Calculated properties

a-Si3N4 surface model with 4.3 NH2 sites and 4.3 NH sites per nm², etch step (*N)3SiF + HCl(g) → (*N)2SiClF + *NH (HCl breaking the Si-N back bond), cleavage of the 1.74 Å bond of the Si initially coordinated by F at 1.61 Å and N at 1.74, 1.74 and 1.75 Å, cell area 1.16 nm²; HSE06-D3(BJ)//r2SCAN+rVV10 with a CCSD(T) cluster correction (remark: r2SCAN+rVV10 missed its lab check on barriers; a higher saddle may lie on the way; a proton is already shared or passed in the adsorbed state; its edge-sharing tetrahedra may be unusually reactive; one patch of a glass that a learned potential made; one site of one small amorphous model; the saddle covers only a later part of the step; the surface is metastable, as it has a lower form); ΔE‡ relative to the adsorbed reactants 2.38 eV
β-PbF2(111), ligand transfer F* + SiHCl(CH3)2 → Cl* + SiHF(CH3)2, which hands Cl to a top Pb atom (originally bonded to 7 F), 1.35 nm² cell; ωB97M-V//r2SCAN+rVV10 (remark: r2SCAN+rVV10 missed its lab check on barriers); intrinsic barrier from the adsorbed state 0.49 eV; transition-state energy vs. reactants at infinite separation -0.01 eV
α-cristobalite SiO2(101) with 4.9 single silanols per nm², etch step (*O)3Si(CH3) + HCl(g) → (*O)3SiCl + CH4(g) (HCl replacing CH3), 1.63 nm² cell; RPBE//r2SCAN+rVV10 (remark: r2SCAN+rVV10 missed its lab check on barriers); ΔE‡ relative to the adsorbed reactants 2.21 eV
otherwise H-covered Si(110), reaction Cl* + H* → HCl(g) (recombinative desorption) at two top atoms that face each other across a trough (Si-Cl and Si-H), 1.25 nm² cell; RPBE//r2SCAN+rVV10 (remark: r2SCAN+rVV10 missed its lab check on barriers); Ea 2.71 eV; Eb,rev referenced to the adsorbed products 0.10 eV; energetic span of the reaction path, desorption included (largest rise from any state to a later one) 2.71 eV
H-terminated Ge(111), reaction CH3(g) + H* → CH4(g) (abstraction by a radical) at a surface Ge atom, slab model with a 1.25 nm² lateral cell; r2SCAN+rVV10 (remark: this method missed its lab check on barriers; no saddle was found); ΔE‡ (from the start of the path) 0.00 eV
GaN (10-10) surface, NH2:Ga = 1:1 and H:N = 1:1 in the top layer, NH2 on Ga and H on N, reaction N-GaMe2* + NH2 → N-GaMe(NH2)* + Me (ligand's substitution by a radical; following N-H* + GaMe3 → N-GaMe2* + CH4; the grafted Ga is bonded to one N and one NH2 of the surface), slab model with a 0.99 nm² lateral cell; RPBE//r2SCAN+rVV10 (remark: not checked against measurements); forward reaction barrier from the adsorbed state 0.98 eV; saddle-point energy relative to the separated reactants 1.05 eV; Eb,rev referenced to the adsorbed products 1.75 eV; energetic span of the reaction path, desorption included (largest rise from any state to a later one) 1.05 eV
rutile-type GeO2(110) bearing 5.6 terminal F/nm² and 5.6 bridging F/nm² after fluorination, etch step *GeF + *O + HF(g) + HF(g) → *GeF-F + *O-H + HF(g) (HF splitting its H-F bond over GeF and O, with a second HF as the proton's relay), simulation box with 1.07 nm² in-plane area; HSE06-D3(BJ)//r2SCAN+rVV10 (remark: not checked against measurements; other bonds change too; sensitive to the slab's thickness); ΔE‡ relative to the adsorbed reactants 2.80 eV; relative TS energy (separated reactants = 0) 2.15 eV; reverse activation barrier with respect to the adsorbed final state 1.09 eV
pristine GaAs(110) surface with +1.5% strain applied in the surface plane, reaction PH3(g) → PH2* + H* (dissociative adsorption; PH2 goes to the Ga atom and H to the As atom) at two bonded surface atoms (bare Ga and bare As), slab model with a 1.39 nm² lateral cell; HSE06-D3(BJ)//r2SCAN+rVV10 (remark: r2SCAN+rVV10 missed its lab check on barriers); forward reaction barrier from the adsorbed state 1.39 eV; saddle-point energy relative to the separated reactants 0.43 eV; backward reaction barrier 1.18 eV
bare GaSb(110), etch step *SbH + HF(g) → F (on 1 Ga) + *SbH-H (HF splitting its H-F bond; once the site has reacted with 1 HF), 1.58 nm² cell; rev-vdW-DF2//r2SCAN+rVV10 (remark: not checked against measurements); ΔE‡ relative to the adsorbed reactants 0.92 eV; relative TS energy (separated reactants = 0) 0.29 eV; ΔE‡_rev 0.34 eV
H-terminated Si(001)-(2×1), reaction Ga(CH3)3(g) + H* → Ga(CH3)2* + CH4(g) (exchange with a surface group; the two bonds swap partners) at a surface Ge atom next to Ge, simulation box cross-sectional area: 2.36 nm2; HSE06-D3(BJ)//r2SCAN+rVV10 with a CCSD(T) cluster correction (remark: not checked against measurements); barrier height ΔE‡ referenced to the adsorbed reactant state 1.09 eV; relative energy of the TS (separated reactants = 0) 0.59 eV; reverse activation barrier Ea,r with respect to the adsorbed products 1.97 eV; overall barrier for reaction and desorption, taken as the largest uphill energy difference from any earlier to any later state 1.09 eV
clean anatase TiO2(101) surface, reaction MoO2Cl2 → MoO2Cl* + Cl* (dissociative adsorption), slab model with a 1.16 nm² lateral cell; ωB97M-V//r2SCAN+rVV10 (remark: r2SCAN+rVV10 missed its lab check on barriers; a lower path may exist); forward reaction barrier from the adsorbed state 0.18 eV; overall energy barrier (largest rise from any state to a later one) 0.18 eV
otherwise unpassivated InAs(110) surface, reaction AsH3(g) + CH3* → AsH2* + CH4(g) (exchange with a surface group; the molecule's H atom bonds to the surface group's C atom, and the rest of the molecule stays on the surface) at a surface In atom, adjacent As-H group, surface supercell of 1.57 nm²; r2SCAN+rVV10 (remark: not checked against measurements); forward reaction barrier from the adsorbed state 0.88 eV; saddle-point energy relative to the separated reactants 0.24 eV; Eb,rev referenced to the adsorbed products 1.63 eV